Calculated properties

[r²SCAN+rVV10 on rescaled r²SCAN geometries] TaB2 [P6/mmm], O migration by the interstitial mechanism (remark: not checked against measurements; the real crystal is probably full of vacancies, unlike this ideal one; a lower path may have been missed): classical (001) in-plane migration barrier (no ZPE) = 0.90 eV, diffusion barrier in the (001) plane with r2SCAN zero-point correction = 0.86 eV
[DFT-r2SCAN] Ti2AlC [P63/mmc], Ar migration by the interstitial mechanism, on the way Ar takes a site of Al and pushes that atom out (remark: not checked against measurements; one hop wasn't confirmed by a DFT saddle, so a barrier may be higher; a lower path may have been missed): classical (001) in-plane migration barrier (no ZPE) = 0.61 eV, (001) in-plane migration barrier with zero-point correction = 0.59 eV
[DFT-r2SCAN] Ta2C (tantalum carbide) [P-3m1, trigonal], interstitial Cl (Cl_i) diffusion, at rest Cl takes a site of C and pushes that atom out (remark: not checked against measurements; the lowest interstitial has a host atom off its site, which may take a high barrier to reach; in the undisturbed crystal it would dissolve less, bind to vacancies more strongly and perhaps move faster; one hop wasn't confirmed by a DFT saddle, so a barrier may be higher; reaching this path from the most stable site may cost more): classical (001) in-plane migration barrier (no ZPE) = 2.33 eV, (001) in-plane migration barrier with zero-point correction = 2.33 eV
[r²SCAN+rVV10 on rescaled r²SCAN geometries] Nb2N (niobium nitride) [P-31m, trigonal], interstitial Cl (Cl_i) diffusion, at rest Cl takes a site of N and pushes that atom out (remark: not checked against measurements; the lowest interstitial has a host atom off its site, which may take a high barrier to reach; in the undisturbed crystal it would dissolve less, bind to vacancies more strongly and perhaps move faster; the small cell strains the saddle, raising its energy; reaching this path from the most stable site may cost more): classical (001) in-plane migration barrier (no ZPE) = 0.98 eV, diffusion barrier in the (001) plane with r2SCAN zero-point correction = 0.96 eV
[r²SCAN+rVV10 on rescaled r²SCAN geometries] MoP [P-6m2], N migration by the interstitial mechanism (remark: not checked against measurements): classical (001) in-plane migration barrier (no ZPE) = 2.25 eV, diffusion barrier in the (001) plane with r2SCAN zero-point correction = 2.21 eV
[PBEsol on rescaled r²SCAN geometries] TiB2 (titanium boride) [P6/mmm, hexagonal], interstitial Cl (Cl_i) diffusion (remark: not checked against measurements; one hop wasn't confirmed by a DFT saddle, so a barrier may be higher): classical (001) in-plane migration barrier (no ZPE) = 1.08 eV, diffusion barrier in the (001) plane with r2SCAN zero-point correction = 1.05 eV
[r²SCAN+rVV10 on rescaled r²SCAN geometries] Ti3SiC2 [P63/mmc, hexagonal], interstitial O (O_i) diffusion, at rest O takes a site of C and pushes that atom out (remark: not checked against measurements; the lowest interstitial has a host atom off its site, which may take a high barrier to reach; reaching this path from the most stable site may cost more): classical (001) in-plane migration barrier (no ZPE) = 1.23 eV, diffusion barrier in the (001) plane with r2SCAN zero-point correction = 1.21 eV
[PBEsol on rescaled r²SCAN geometries] V2AlC (vanadium aluminum carbide) [P63/mmc, hexagonal], interstitial N (N_i) diffusion (remark: not checked against measurements): classical (001) in-plane migration barrier (no ZPE) = 1.97 eV, diffusion barrier in the (001) plane with r2SCAN zero-point correction = 1.94 eV
[PBEsol on rescaled r²SCAN geometries] Ta2AlC [P63/mmc], F migration by the interstitial mechanism (remark: not checked against measurements): classical (001) in-plane migration barrier (no ZPE) = 1.46 eV, diffusion barrier in the (001) plane with r2SCAN zero-point correction = 1.46 eV